Simulation summary

- bare TiN(111), ending in Ti, surface Ti atom (bonded to 3 N, and to 2 O of the adsorbate; 0.1 Å above the adsorbate-free surface's top heavy atom) beside reacted RuO4 (split into Ru (on Ti) and 4 × O (on Ti)), surface coverage 1.08 nm⁻²: r²SCAN ΔSCF on r²SCAN+rVV10 geometries (remark: its lab check passed, but had no case like this; other products may be lower) Ti 2p3/2 relative binding energy (substrate line set to zero) 0.13 eV, Ti 2p3/2 BE shift from the substrate line (initial-state part only) 0.21 eV, Ti 2p3/2 XPS shift due to final-state effects, measured from the substrate's own peak -0.08 eV
- bare Ta(110), Ti atom (in Cl2Ti; bonded to 2 Cl, and to 3 Ta of the surface) of the adsorbed product of the step TiCl3* → TiCl2* + Cl* (earlier: TiCl4 dissociates at its bond to Cl), coverage 0.81 per nm²: PBEsol ΔSCF on r²SCAN+rVV10 geometries (remark: not checked against measurements; may be in another magnetic state; the product may have lower forms; less sure for a transition metal in a compound) shift in Ti 2p3/2 core ionisation energy (binding energy plus adsorbate-free surface work function) relative to titanium attached to 4 Cl in TiCl4 gas -6.23 eV